Calculations on TaTiV2Si8 (C222) with GGA-PBE yield a mean distance from Ta to its 10 nearest neighbours of 2.670 Å.

Calculations on Ta2TiVSi8 (Cm) with GGA-PBEsol yield a mean distance from Ta to its 10 nearest neighbours of 2.673 Å.